Computed values

With r2SCAN + Boltzmann transport with a constant relaxation time, we obtain for rock-salt NZr (Fm-3m) (r2SCAN lattice parameters and atomic positions) (remark: this method missed its lab check on Hall coefficients for a constant mean free path) an ordinary weak-field Hall coefficient at 295 K (negative if electron-like) of -1.26 ×10⁻¹⁰ m³/C.
Calculations on In2Sr (P63/mmc) (r2SCAN lattice parameters and atomic positions) with PBEsol + Boltzmann transport with a constant relaxation time (remark: the same calculation in r2SCAN missed its lab check on Hall coefficients for a constant mean free path; the mean Hall coefficient's sign depends on the scattering that is assumed; may not be converged; so anisotropic that a polycrystal's value can lie far from the mean) yield an ordinary weak-field Hall coefficient at 295 K (negative if electron-like) (field along a) of 6.02 ×10⁻¹⁰ m³/C, an ordinary weak-field Hall coefficient at 295 K (negative if electron-like) (field along c) of -26.7 ×10⁻¹⁰ m³/C and an ordinary weak-field Hall coefficient at 295 K (negative if electron-like) (averaged over directions) of -4.89 ×10⁻¹⁰ m³/C.